Calculated properties

| Crystal | Symmetry | Case | Functional | Remark | Result |
|---|---|---|---|---|---|
| dissociative attachment of a free electron to Se(SiH3)Cl (gas phase, products Se(SiH3)⁻ and Cl) | - | - | PBE0-D3(BJ)//ωB97X-D3(BJ) | not checked against measurements | thermodynamic threshold (T = 0 K) -0.03 eV |
| beta-gallium sesquioxide | C2/m | Cr substituting for Ga, charge +1, spin 1, on the Ga site with 6 O at a mean 2.00 Å, about Cs symmetry, nucleus: Ga with 4 O at 1.83 to 1.89 Å, 3.44 Å from the atom with the most spin, mean of 2 alike | r2SCAN on HSE06 geometries | the isotropic part lacks core polarization; in a test radical the isotropic part was over 25% off the all-electron value | isotropic hyperfine parameter a(⁶⁹Ga) 6.63 MHz; anisotropic part (A∥ − a_iso)/2 of the ⁶⁹Ga hyperfine interaction 0.66 MHz |
| the reaction Ir(CH2CHCH2)(CO)3(g) → Ir(s) + 13/4 C(s) + 3/2 CO2(g) + 5/4 CH4(g) | - | - | RPBE//rev-vdW-DF2 | this method missed its lab check, putting depositions too far uphill | E_elec(products) − E_elec(reactants) -2.73 eV; ΔG_rxn (200 °C, each gas at 1 bar) -3.43 eV; ΔG_rxn (300 °C, each gas at 1 bar) -3.56 eV; ΔG_rxn (400 °C, each gas at 1 bar) -3.69 eV |
| dissociation of adsorbed RhH(PF3)4 into adsorbed Rh(PF3)4 and an adsorbed H atom on Si-terminated MnP-type RhSi(011) (axes b < a < c) | - | - | r2SCAN+rVV10//rev-vdW-DF2 | this method puts whole depositions too far uphill | energy change of the surface reaction, each species adsorbed on its own -1.16 eV |